| Formula | Space group | System | Functional | Remark | Result |
|---|---|---|---|---|---|
| WMo3Ru12 | #187 | neutral W-on-Ru antisite (next to 2 Mo, 8 Ru and 2 W), 48-atom cell, from the pure elements | r2SCAN | - | formation energy 0.6 eV |
| Li6AsSb | #187 | neutral Li vacancy defect (next to 3 Sb), 24-atom cell, from the pure elements | PBEsol | - | formation energy 1.5 eV |
| Na2LaO6I | #148 | O-site Cl, 1 in 18 | HSE06 | - | theoretical widest gap near the Fermi level 1.529 eV; theoretical gap between filled and empty levels 1.529 eV; net spin moment of the cell 1 μB; largest spin moment on one atom 0.165 μB |
| Pd8Zn3P2 | #65 | - | PBEsol | without LO-TO splitting | highest zone-center phonon 352 cm⁻¹ |